[r2SCAN] orthorhombic CsZn₂AsH₂ (space group No. 63): formation energy per atom = -0.3 eV per atom
[r2SCAN] monoclinic Pt₂Ag₃Zn₄ (space group No. 12): formation energy per atom = -0.3 eV per atom
[r²SCAN+rVV10] monoclinic Fr₂RbBiBr₆ (space group No. 14): formation energy per atom = -1.6 eV per atom
[r²SCAN+rVV10] tetragonal AuSn₃Se₄ (space group No. 139): formation energy per atom = -0.3 eV per atom
[r²SCAN+rVV10] monoclinic Tc₂O₅F₄ (space group No. 14): formation energy per atom = -1.8 eV per atom
[r²SCAN+U] monoclinic CoPuF₅ (space group No. 15): formation energy per atom = -3.3 eV per atom
[r2SCAN] tetragonal YCoNiGa₂ (space group No. 119): formation energy per atom = -0.5 eV per atom
[r2SCAN] tetragonal LaIrAuGa₂ (space group No. 129): formation energy per atom = -0.8 eV per atom
[r²SCAN+U] hexagonal FeInO₃ (space group No. 194): formation energy per atom = -1.8 eV per atom
[r2SCAN] orthorhombic Ca₃Ag₈Ga₃ (space group No. 71): formation energy per atom = -0.2 eV per atom
[r²SCAN+rVV10] C4H18Cl2CuN10O2 (space group P-1): formation energy per atom = -0.5 eV per atom
[r2SCAN] Yb2PdGe6 (space group Amm2): formation energy per atom = -0.4 eV per atom
[r2SCAN] orthorhombic SrLaGa₄ (space group No. 71): formation energy per atom = -0.7 eV per atom
[r2SCAN] cubic TiAl₇ (space group No. 225): formation energy per atom = -0.1 eV per atom
[r²SCAN+rVV10] Li2PaI6 (space group P-31c): formation energy per atom = -1.3 eV per atom
[r2SCAN] TiCoCuSn (space group F-43m): formation energy per atom = -0.2 eV per atom
[r2SCAN] trigonal ordered Ba₀.₅Ca₀.₅AuGe (space group No. 164): formation energy per atom = -0.7 eV per atom
[r2SCAN] Mg4Ag3Zn2 (space group C2/m): formation energy per atom = -0.1 eV per atom
[r²SCAN+rVV10] rhombohedral AgSn₃Se₆ (space group No. 146): formation energy per atom = -0.3 eV per atom
[r2SCAN] rhombohedral ScPt₄Al₃ (space group No. 166): formation energy per atom = -1.1 eV per atom
[r2SCAN] orthorhombic TaW₂Mo (space group No. 71): formation energy per atom = -0.1 eV per atom
[r2SCAN] triclinic SrRuO₄Cl (space group No. 2): formation energy per atom = -1.6 eV per atom
[r2SCAN] monoclinic Sr₃Pd₄Sn₄ (space group No. 12): formation energy per atom = -0.8 eV per atom
[r2SCAN] hexagonal AgAu₆Zn₂ (space group No. 189): formation energy per atom = -0.1 eV per atom
[r2SCAN] orthorhombic ZrRh (space group No. 62): formation energy per atom = -0.9 eV per atom
[r2SCAN] orthorhombic CmSeCl (space group No. 62): formation energy per atom = -2.3 eV per atom
[r²SCAN+rVV10] Fr2ScBr5 (space group P4/mmm): formation energy per atom = -2.0 eV per atom
[r²SCAN+U] orthorhombic manganese(II) orthogermanate (space group No. 74): formation energy per atom = -2.0 eV per atom
[r2SCAN] BaSr2In2O6 (space group I4/mmm): formation energy per atom = -2.4 eV per atom
[r2SCAN] Sr6Ag2In (space group Immm): formation energy per atom = -0.3 eV per atom
[r2SCAN] orthorhombic HfWMn (space group No. 74): formation energy per atom = -0.1 eV per atom
[r2SCAN] cubic HfCoSn (space group No. 216): formation energy per atom = -0.4 eV per atom